* corundum (Al2O3), lanthanum-lanthanum pair (La(Al)–La(Al)), charge -1, spin 1/2, about C1 symmetry, nucleus: O with 3 Al at 1.81 to 2.01 Å and 1 La at 2.45 Å, 2.45 Å from the atom with the most spin: r2SCAN on HSE06 geometries (remark: in a test radical the isotropic part was over 25% off the all-electron value) isotropic ¹⁷O hyperfine coupling a -57.0 MHz, axial ¹⁷O hyperfine coupling b (A∥ = a + 2b) -3.30 MHz
* amorphous indium gallium zinc oxide with an atomic ratio of In:Ga:Zn = 1:1:2, Zn atom (neighbours O at 1.83, 1.93 and 2.02 Å; nearest metal In at 3.19 Å; 2.32 Å from the defect) at an O vacancy (charge +2; the missing O was bonded to 2 In and 2 Zn; nearest metals Zn at 2.3 Å, In at 2.3 Å, In at 2.3 Å, Zn at 2.8 Å and Zn at 3.2 Å): LAK on r2SCAN geometries (remark: such values missed their lab check; a learned potential made the glass) quadrupole coupling C_Q of ⁶⁷Zn 51.1 MHz, field-gradient asymmetry η 0.69
* TiC (Fm-3m), Ge on C's site, rich limits set by the pure elements or spontaneous vacancies, ignoring other compounds: RPBE on r2SCAN geometries (remark: not checked against measurements) solution energy (Ti-rich, Ge from bulk Ge) 3.02 eV, solution energy (C-rich, Ge from bulk Ge) 3.52 eV
* hexagonal La2O3, zinc-on-lanthanum substitution (Zn(La)), charge -2, spin 1/2, about Cs symmetry, nucleus: O with 1 Zn at 2.14 Å and 3 La at 2.40 to 2.43 Å, 2.14 Å from the atom with the most spin, mean of 3 alike: r2SCAN on HSE06 geometries (remark: this charge is never the stable one; in a test radical the isotropic part was over 25% off the all-electron value) isotropic ¹⁷O hyperfine coupling a -55.2 MHz, axial ¹⁷O hyperfine coupling b (A∥ = a + 2b) -6.03 MHz
* monoclinic ZrO2 (P21/c), F on O's site next to Hf on Zr's site, charge 0, spin 1/2, on the O site with 3 Zr at a mean 2.09 Å, about C1 symmetry, nucleus: Zr with 7 O at 2.09 to 2.28 Å, 3.37 Å from the atom with the most spin: r2SCAN on HSE06 geometries (remark: not checked against measurements) quadrupole coupling eQVzz/h of ⁹¹Zr -20.1 MHz
* interstitial H in the near-interface region of the Al2O3/Al0.25Ga0.75N(0001) system, N-face (000-1) Al0.25Ga0.75N/Al2O3 interface 2, 0.9 Å on the Al0.25Ga0.75N side, bonded to 1 N in charge state +1, to 2 Al in charge state -1: TASK (remark: one site in one model; shallow levels aren't counted; its depth differs with its charge) stable charge with the Fermi level at the VBM of Al0.25Ga0.75N 1 e, stable charge with the Fermi level at the CBM of Al0.25Ga0.75N -1 e
* Ti3SiC2 (P63/mmc), Pt migration by the vacancy mechanism, on Si's site, paired with a vacancy of Si: PBEsol on r2SCAN geometries (remark: not checked against measurements) solute-vacancy binding energy (positive if they attract) 0.02 eV
* AlN, nitrogen-hafnium pair (N(i)–Hf(Al)), q = +1, S = 1/2, approximately C1 symmetry: DD-PBE0 on HSE06 geometries net spin on all the Al atoms 0.07 electrons, net spin on all the Hf atoms -0.01 electrons, net spin on all the N atoms 0.94 electrons
* amorphous indium zinc oxide with an atomic In:Zn ratio of 1:2, Zn atom (bonded to 6 O; to 5 O without the defect; 3.92 Å from the defect) at interstitial H (charge -1; as H on metal; nearest metals Zn at 1.7 Å, In at 2.0 Å, Zn at 2.7 Å, In at 2.8 Å and Zn at 2.9 Å): HSE06 on r2SCAN geometries (remark: such values missed their lab check; a learned potential made the glass; usually not the lowest form at this charge; includes a lasting rearrangement of the glass; the sign means little, as η is near 1) quadrupole coupling C_Q of ⁶⁷Zn -10.9 MHz
* reaction Rh(C2H4)2(acac)* → Rh(CH3C(O)CHC(CH2)O)(C2H4)2* + H* on Rh(111) precovered with 10.2 Si per nm², 1.57 nm² cell, acac: acetylacetonate: optB88-vdW//rev-vdW-DF2 (remark: the same calculation in rev-vdW-DF2 missed its lab check on clean surfaces' barriers; the surface itself rearranges; a bond is so stretched that an adsorbate may be little more than its pieces; an adsorbed state may be short-lived) activation barrier from the adsorbed reactant 1.14 eV
* the gas-phase ligand exchange Cu(dmap)2 + Al(CH3)3 → Cu(dmap)(CH3) + Al(dmap)(CH3)2, dmap: 1-dimethylamino-2-propoxide: ωB97X-D3(BJ) reaction entropy at 298 K and 1 bar 10.9 J/(mol K), zero-point contribution to the reaction enthalpy 5.0 kJ/mol
* amorphous Ga-Zn oxide (Ga:Zn = 5:1), Ga atom (bonded to 5 O; 2.90 Å from the defect) at an O vacancy holding two H (charge +2; as one H on metal and a hydroxyl; the missing O was bonded to 3 Ga; nearest metals Ga at 1.6 Å, Ga at 2.6 Å, Ga at 3.0 Å, Ga at 3.3 Å and Ga at 3.3 Å): DFT (r2SCAN) (remark: such values missed their lab check; a learned potential made the glass) quadrupole coupling C_Q of ⁷¹Ga -17.2 MHz, field-gradient asymmetry η 0.84
* monoclinic HfO2 (P21/c), tantalum-indium pair (Ta(Hf)–In(Hf)), ground-state configuration in each charge state: hybrid DFT (HSE06) (remark: not checked against measurements) relaxation volume (charge +1, Fermi level at the valence band top) 0.1 Å³, relaxation volume (charge +1, Fermi level at the conduction band bottom) 0.2 Å³
* InGaZnO4 (R3m) with Pb on 25% of the Zn sites (3.1×10²¹ cm⁻³), crystal with Ga and Zn in separate layers, periodic array of neutral dopants, at the undoped r2SCAN lattice, site symmetry m, no spin-orbit coupling: LAK on r2SCAN geometries (remark: not checked against measurements; the host is distorted throughout the cell) band velocity relative to the undoped band's (corrected for the array's band folding, conduction band, at the level that one electron per dopant would reach) 0.86, spectral weight kept by the unfolded band (conduction band, at the level that one electron per dopant would reach) 65 %, share of the band on Pb (conduction band, at the level that one electron per dopant would reach) 7.9 %, share of the band on the replaced atom before doping (conduction band, at the level that one electron per dopant would reach) 2.0 %
* bare WC(0001), ending in W, ordered monolayer of the phosphonic acid C4H11O3P (R-PO(OH)2 → RPO3H* + ½ H2, R = butyl), grafting density 3.42 molecules/nm², 1 per simulation cell: rev-vdW-DF2 number of gauche bonds in the tails 0 per cell, mean number of bonds to the surface 3 per molecule, mean bond length from the molecule's O to the surface's W 2.27 Å
* protolytic elimination of HCl from MoCl5 + HBr to form MoBrCl4 in the gas phase: PBE0-D3(BJ)//ωB97X-D3(BJ) (remark: the same calculation in ωB97M-V missed its lab check on activation energies) activation enthalpy at 298 K (from separated reactants, doublet path) 4.5 kJ/mol
* SiH3SiHSiH3 on the Si-precovered (14.5 atoms nm⁻²), Si-terminated tetragonal WSi2(112) surface, surface cell area 1.24 nm²: rev-vdW-DF2 (remark: an adsorbed state may be short-lived; the search may have missed a lower arrangement of the layer) net Bader charge on the adsorbate 0.03 e, work function change on adsorption -0.19 eV, highest harmonic wavenumber of the adsorbate 2152 cm-1
* surface reaction N2O_ads → N2_ads + O_ads on Mo(110) with 4.5 × 10¹⁴ cm⁻² of preadsorbed N(CH3)2, surface cell area 1.12 nm²: harmonic transition-state theory on RPBE//rev-vdW-DF2 (remark: the barrier may be far too high, as the path may not begin at the reactant's lowest pose; the barrier may be far too high, as the top wasn't joined to the reactant; no saddle, as the path falls straight to the products) log10 of the backward rate constant in s⁻¹ (300 °C, per site at unit coverages) -19.1
* quartz (SiO2) (P3221), zirconium-germanium pair (Zr(Si)–Ge(Si)), overall spin moment 0 μB when the defect charge is 0, 1 μB when it is -1: HISS (remark: the same atoms are lower as another defect; the pair isn't bound at some charges; one vibration describes it poorly; from an extrapolated curve; such barriers missed their lab check, and real ones can be far lower) classical capture barrier from the configuration-coordinate curves (electron capture at charge 0) 0.47 eV, Marcus capture barrier (electron capture at charge 0) 0.36 eV, Marcus capture barrier (hole capture at charge -1) 1.26 eV
* β-Si3N4 (P63/m), sodium interstitial (Na(i)), net charge +1 per defect, number density 1 x 10^20/cm^3, scattering by free charge carriers excluded: PBEsol (partly with r2SCAN force constants) + T-matrix and Boltzmann transport (remark: the same calculation in r2SCAN missed its lab check on dopants that give free carriers; the defect's scattering is probably a little low; this method makes the pure crystal's conductivity far too high; rough, as an atom is too loosely held to be harmonic) mean phonon-defect scattering rate from the force-constant change alone (2 THz) 1.3 ns⁻¹, mean phonon-defect scattering rate from the force-constant change alone (3 THz) 15 ns⁻¹, mean phonon-defect scattering rate from the force-constant change alone (4 THz) 110 ns⁻¹, mean phonon-defect scattering rate from the force-constant change alone (6 THz) 23 ns⁻¹, mean phonon-defect scattering rate from the force-constant change alone (8 THz) 44 ns⁻¹, mean phonon-defect scattering rate from the force-constant change alone (12 THz) 34 ns⁻¹
* cleavage of adsorbed SiBrI2 into adsorbed SiBrI and I on HfSi(210): non-spin-polarized r2SCAN+rVV10//rev-vdW-DF2 in VASP (remark: the same calculation in rev-vdW-DF2 missed its lab check; these minima needn't be the lowest) forward barrier from the local minimum just before the transition state 0.066 eV, reverse barrier from the local minimum just after the transition state 0.213 eV
* amorphous indium gallium zinc oxide with an atomic ratio of In:Ga:Zn = 1:4:1, In atom (bonded to 5 O; to 6 O without the defect; 2.33 Å from the defect) at an O vacancy (charge 0; the missing O was bonded to 1 In, 2 Ga and 1 Zn; nearest metals Ga at 1.5 Å, Zn at 1.7 Å, Ga at 2.3 Å, In at 2.3 Å and Ga at 3.5 Å): DFT (r2SCAN) (remark: not checked against measurements; a learned potential made the glass; with the core hole its sign may differ) initial-state In 1s binding-energy shift (relative to its element's mean in the defect-free film) 0.66 eV, initial-state In 1s binding-energy shift (relative to the same atom without the defect) 0.23 eV
* Ru (P63/mmc), Mo on one Ru site paired with F displaced from the center of a second, vacant Ru site, 96-site supercell, 3.43 Å apart, on lattice sites 3.79 Å apart, sharing 2 host neighbours, F beside 3 Ru: PBEsol on rescaled r2SCAN geometries (remark: the same calculation in r2SCAN missed its lab check on indium's pairs in Cu and Ag; may include binding to the vacancy beside F; the interaction reaches far, so further shells and periodic images may matter) binding energy (positive if they attract) -0.028 eV
* rutile SnO2, vacancy-tantalum pair (V(Sn)–Ta(Sn)), charge -2, spin 1/2, about C1 symmetry, nucleus: Sn with 6 O at 2.06 to 2.08 Å, 3.57 Å from the atom with the most spin: PBEsol on HSE06 geometries net spin on the atom (in its Voronoi cell) -0.001 electrons
* amorphous indium zinc oxide with an atomic In:Zn ratio of 2:1, O atom (bonded to 4 In; 3.96 Å from the defect) at interstitial H (charge +1; as a hydroxyl; nearest metals Zn at 2.4 Å, Zn at 2.5 Å, In at 2.6 Å, Zn at 2.6 Å and Zn at 3.0 Å): HSE06 on r2SCAN geometries (remark: such values missed their lab check; a learned potential made the glass) quadrupole coupling C_Q of ¹⁷O -2.99 MHz
* AbC/BcA-stacked HfSSe over HfSe2 (S, Hf and Se planes from the bottom up), stacking sequence read from the bottom up, capital letters denote anions, lattice-matched by strain: rev-vdW-DF2 with spin-orbit coupling (remark: not checked against measurements; rough, as the gap is nearly or fully closed) valence band maximum relative to the vacuum above (at Γ) -5.437 eV, share of the valence band maximum on layer 1 from the bottom 99 %, share of the valence band maximum on layer 2 from the bottom 1 %, conduction band minimum relative to the vacuum above (at M) -5.336 eV, share of the conduction band minimum on layer 1 from the bottom 58 %, share of the conduction band minimum on layer 2 from the bottom 42 %
* beta-Ga2O3 (C2/m), C on O's site next to a vacancy of O, on the O site with 4 Ga neighbours at a mean 2.01 Å and the O site with 3 Ga neighbours at a mean 1.87 Å, net spin 0 μB at charge +2 and 1 μB at charge +1, in a metastable form at charge +1: HISS (remark: one charge is never the lowest (negative U); one vibration describes it poorly; from an extrapolated curve; such values missed their lab check) Huang Rhys factor (charge +1, from the geometry of charge +2) 69
* tetragonal (P42/nmc) ZrO2 with Al on 12.5% of the cation sites and compensating vacancies on 3.12% of the O sites, clamped to the polar phase's (111) plane at 0% biaxial strain, in its own lowest orientation, one quasi-random Zr28Al4O62 cell: r2SCAN+rVV10 (remark: the tetragonal cell is distorted, and is tetragonal only on average) volume per cation site 33.31 Å³, mean in-plane stress (positive if tensile) 2.0 GPa
* phosphorus-doped P6₃mc ZnO with 1.39% substitution on the zinc sublattice (5.9×10²⁰ dopant atoms/cm³), neutral dopant in a 3m configuration, repeated periodically, cell clamped at the dopant-free r2SCAN lattice: DFT (r2SCAN) (remark: not checked against measurements) lattice strain along c if the cell were freed 0.340 %, lattice strain perpendicular to c if the cell were freed 0.181 %, linear lattice strain per dopant density 3.97 Å³, calculated change in the band gap from the dopants' lattice strain alone -0.012 eV
* amorphous Ga-Zn oxide (Ga:Zn = 2:1), O atom (bonded to 2 Ga and 1 Zn; 3.82 Å from the defect) at an O vacancy with two H 3.4 and 5.8 Å away (charge +2; as one H on metal and a hydroxyl; the missing O was bonded to 2 Ga and 1 Zn; the metals nearest to the vacant site are Ga at 1.7 Å, Ga at 2.0 Å, Zn at 2.2 Å, Ga at 3.3 Å and Zn at 3.4 Å): LAK on r2SCAN geometries (remark: such values missed their lab check; a learned potential made the glass; includes a lasting rearrangement of the glass) quadrupole coupling C_Q of ¹⁷O 5.13 MHz
* adsorbate-free α-MoO3(010), ligand transfer O* + POCl3 → O-POCl2* + Cl*, which hands Cl to a top Mo atom (originally bonded to 6 O), 1.29 nm² surface cell: HSE06-D3(BJ)//r2SCAN+rVV10 (remark: not checked against measurements; the slab may be too thin) activation barrier (from the adsorbed state) 2.37 eV, transition-state energy (relative to the separated reactants) 1.82 eV, reverse barrier 1.64 eV, overall barrier (largest rise from any state to a later one) 2.37 eV
* amorphous indium gallium zinc oxide with an atomic ratio of In:Ga:Zn = 1:3:6, O atom (bonded to 2 Ga and 2 Zn at 1.88 to 2.13 Å), defect-free quenched configuration #6: LAK on r2SCAN geometries (remark: such values missed their lab check; a learned potential made the glass) quadrupole coupling C_Q of ¹⁷O -3.76 MHz